At the r²SCAN ΔSCF on r²SCAN+rVV10 geometries level, a C atom (in C4H11N2Zr; bonded to 3 H and N; one of 3 alike) of the adsorbed product of the step O-Zr(NMe2)3* → O-Zr(NMe2)(NMeCH2)* + HNMe2 (earlier: Zr(NMe2)4 binds at O-H and loses NMe2 as HNMe2) on monoclinic ZrO2(-111) hydroxylated to 4.5 bridged OH groups/nm² (at a coverage of 0.75/nm²) (remark: not checked against measurements; the product may have lower forms) shows a shift in C 1s binding energy from C bonded to 3 H and N in gas-phase Zr(NMe2)4 (mean over 8 atoms) of -0.79 eV, an initial-state part of the C 1s shift (relative to C bonded to 3 H and N in gaseous Zr(NMe2)4, a mean over 8 such atoms) of 0.36 eV and a C 1s CLS, final-state part, vs. C bonded to 3 H and N in Zr(NMe2)4(g), 8-atom average of such atoms of -1.15 eV.
According to DFT (PBEsol), layered hexagonal GaN co-doped with 25 cat% Zn and 25 cat% Sn, held flat (0 GPa, Ga24Zn12Sn12N48 quasirandom supercell, single configuration) (remark: not checked against measurements) has a cell parameter a of 3.413 Å and a c-axis lattice parameter of 4.835 Å.
According to LC-ωPBE-D3(BJ)/SMD//B3LYP-D4, the aqueous cleavage of the Hf-O bond of Hf(OSiH3)2(OH)-OSiH3 (a cluster model of a silicate of Hf) by HF with H3O⁺ (3 further explicit waters, etchant at 1 mol/L, its parts already together, a path on which the metal first binds the new group) (remark: this method missed its lab check; in ωB97M-V/SMD it lies below a neighboring minimum, so is no barrier from that side; includes the metal's uptake of water; the metal may hold too few waters; forms with a further bridge, which can be much lower, were left out) has a Gibbs free energy change from the isolated reactants to the second transition state (hydrogen transfer) at 25 °C of -95.3 kJ mol⁻¹.
According to r²SCAN+rVV10, interstitial O near the interface of amorphous HfO2 on monolayer WSe2 (0.2 Å into the monolayer WSe2 from interface 1, bonded to 1 Hf + 1 Se at charge 0, bonded to 3 Hf at charge -2) (remark: one site in one model; shallow levels aren't counted; the defect moves or rebonds away from this site; its depth differs with its charge) has a stable charge state across the band gap of monolayer WSe2 of -2 e.
At the DFT (r2SCAN) level, Cd impurity in NiSi2 (Fm-3m) (chemical potentials bounded by the elemental phases or spontaneous vacancy formation, competing compounds not considered) (remark: not checked against measurements) shows a Q_int (equilibrium, Ni-rich, from the most stable site) of 6.62 eV and a Q_int (equilibrium, Si-rich, from the most stable site) of 6.45 eV.
According to binary-encounter-Bethe (BEB) theory on Hartree-Fock orbitals with an ωB97M-V threshold, gaseous SbH(tBu)2 (name: bis(tert-butyl)hydridoantimony) (remark: this method missed its lab check) has a maximum of the total ionization cross section σ_ion(E) for electron collisions of 26.2 Å².
At the HSE06 ΔSCF on r²SCAN+rVV10 geometries level, a surface Hf atom (bonded to 4 F and 4 O; 2.2 Å below the adsorbate-free surface's top heavy atom) beside intact adsorbed SiH3(NiPr2) on F-terminated m-HfO2(-111) (18.3 F nm⁻²) (at a coverage of 0.76/nm²) (remark: its lab check passed, but had no case like this; the surface is metastable, as it has a lower form; its calibration, in a metal, may not carry over; a bond of the surface opens; less sure, as electrons probably drifted into a level that the hole pulls down; less sure for a transition metal in a compound) shows a Hf 4f7/2 BE (vs. E_vac of the adsorbate-free surface, one-point calibration to experiment) of 24.90 eV.
According to binary-encounter-Bethe (BEB) theory on G0W0 levels//ωB97X-D3(BJ), gaseous Cr(acac)2 (name: bis(acetylacetonato)chromium) (remark: not checked against measurements) has a rate coefficient for ionization by electron impact (Maxwell–Boltzmann distribution, k_BT_e = 2 eV) of 1.2e-15 m³/s, a rate coefficient for ionization by electron impact (Maxwell–Boltzmann distribution, k_BT_e = 3 eV) of 8e-15 m³/s, a rate coefficient for ionization by electron impact (Maxwell–Boltzmann distribution, k_BT_e = 5 eV) of 4.8e-14 m³/s and a rate coefficient for ionization by electron impact (Maxwell–Boltzmann distribution, k_BT_e = 10 eV) of 2.4e-13 m³/s.
At the RPBE ΔSCF on r²SCAN+rVV10 geometries level, a C atom (bonded to H, O and 2 C; C-O 1.43 Å, C-C 1.51 to 1.52 Å; one of 3 alike) of intact adsorbed Hf(OiPr)4 on adsorbate-free Ru (0001) facet (at a coverage of 0.63/nm²) (remark: not checked against measurements) shows a core-level C 1s binding-energy shift (relative to C bonded to H, O and 2 C in gaseous Hf(OiPr)4, after adding the adsorbate-free surface's work function) of -0.58 eV.
At the binary-encounter-Bethe (BEB) theory on Hartree-Fock orbitals with an ωB97M-V threshold level, gaseous SbCl2(OtBu) (name: (tert-butoxo)dichloroantimony) (remark: not checked against measurements) shows a total electron-impact ionization cross section at 100 eV of 21.3 Å², a total electron-impact ionization cross section at 200 eV of 16.8 Å², a total electron-impact ionization cross section at 500 eV of 9.75 Å² and a total electron-impact ionization cross section at 1000 eV of 5.89 Å².
At the HSE06 on r²SCAN geometries level, a Ga atom (bonded to 4 O; 2.96 Å from the defect) at interstitial H (charge +1; as a hydroxyl; nearest metals Ga at 2.4 Å, Ga at 2.5 Å, Ga at 2.7 Å, Ga at 3.0 Å and Ga at 3.5 Å) in amorphous-phase Ga2O3 (remark: such values missed their lab check; a learned potential made the glass; includes a lasting rearrangement of the glass; the sign means little, as η is near 1) shows a C_Q(⁷¹Ga) of 19.0 MHz.
According to DFT (r2SCAN), Be impurity in IrSi (Pnma) (chemical potentials bounded by the elemental phases or spontaneous vacancy formation, competing compounds not considered) (remark: not checked against measurements) has a Q_int (equilibrium, Ir-rich, from the most stable site) of 1.78 eV and a Q_int (equilibrium, Si-rich, from the most stable site) of 1.91 eV.